Calculated properties

At the RPBE//rev-vdW-DF2 level, the reaction cyclo[CCCHCHCHCH]* → cyclo[CCCCHCHCH]* + H* on Si-terminated tetragonal WSi2(112) precovered with 14.5 Si per nm² (1.24 nm² cell) (remark: not checked against measurements; the surface itself rearranges; an adsorbed state may be short-lived; the layer rearranges into a lower form than its reference; the search may have missed a lower arrangement of the layer) shows a Δ_rE for separately adsorbed species of 0.48 eV.
At the binary-encounter-Bethe (BEB) theory on G0W0 levels//ωB97X-D3(BJ) level, gaseous PdCl2(cod) (name: dichloro(1,5-cyclooctadiene)palladium) (remark: not checked against measurements) shows a total electron-impact ionization cross section Q_ion(10 eV) of 0.377 Å², a total electron-impact ionization cross section Q_ion(12 eV) of 2.19 Å², a total electron-impact ionization cross section Q_ion(15 eV) of 6.25 Å², a total electron-impact ionization cross section Q_ion(20 eV) of 13.5 Å², a total electron-impact ionization cross section Q_ion(30 eV) of 24.0 Å² and a total electron-impact ionization cross section Q_ion(50 eV) of 32.4 Å².
At the r2SCAN+rVV10 level, a surface O atom (bonded to 2 H and Al; donating an H bond to Cl; 0.2 Å above the adsorbate-free surface's top heavy atom) beside intact adsorbed HfCl4 on hydroxylated (1-102)-oriented α-Al2O3 slab with 4.1 singly coordinated and 4.1 bridging OH groups per nm² (adsorbate coverage of 0.82 per nm²) (remark: a bond of the surface opens) shows a shortest O-H bond distance of 0.97 Å, a distance from O to its farthest bonded H neighbor of 0.98 Å, an internuclear distance of the oxygen-aluminum bond of 1.91 Å and a donated H-bond length (H···Cl) of 2.27 Å.
According to PBEsol ΔSCF on r2SCAN+rVV10 geometries, a C atom (in C11H24N3Zr; bonded to H, 2 C and Zr; one of 5 alike) of reacted ZrCp(NMe2)3 (turned into C11H24N3Zr (with H from the slab, on O)) on Si0.5Ge0.5(100) with Si–OH and Ge–H on every dimer, alternating sides along the dimer row (adsorbate coverage of 0.82 per nm²) (remark: not checked against measurements; one random arrangement of the alloy; other products may be lower) has a core-level C 1s binding-energy shift relative to C bonded to H, 2 C and Zr in gaseous ZrCp(NMe2)3 of -0.57 eV.
At the r2SCAN+rVV10//rev-vdW-DF2 level, Ru(dmpd)2* → Ru(CH3C(CH)CHC(CH2)CH3)(dmpd)* + H* on Ru(10-15) + 5.9 CO/nm² (1.69 nm² cell, dmpd: 2,4-dimethylpentadienyl) (remark: the same calculation in rev-vdW-DF2 missed its lab check on clean surfaces' barriers; the top lies below the separated reactants or products) shows an E_TS − E_IS, with the adsorbed reactant as initial state of -0.02 eV.
At the harmonic transition-state theory on optB88-vdW//rev-vdW-DF2 level, the reaction NiCl2* → NiCl* + Cl* on Si-terminated NiSi2(111) precovered with 15.6 Si per nm² (1.15 nm² cell) (remark: the same calculation in rev-vdW-DF2 missed its lab check on clean surfaces' barriers) shows a log10 of the fraction of gas-phase collisions with the surface that lead to reaction at 300 °C of 0.0.
According to rev-vdW-DF2, gaseous Y(C12H19N2)3 (C12H19N2 has SMILES CC(C)N=C(C#CC1CC1)[N-]C(C)C) (from the crystal with space group P-1, 2 formula units per primitive cell, hypothetical packing copied from the Ho analogue, an ordered model of a disordered crystal) has a molecular dipole moment of 1.48 D and an average Y–N bond length of 2.367 Å.
At the HISS level, a pair made of Ca on the Hf site and a vacant O site in monoclinic HfO2 (No. 14) (3-coordinate O site, mean O–Hf bond length 2.08 Å, spin-only moments 0 μB (charge +2) and 1 μB (charge +1), charge +1 in a higher-lying local minimum) (remark: one charge is never the lowest (negative U); such values missed their lab check) shows an E_em^vert (e⁻ capture, initial q = +2) of 0.81 eV and a Franck-Condon photoionization energy for electron release from charge +1 of 3.34 eV.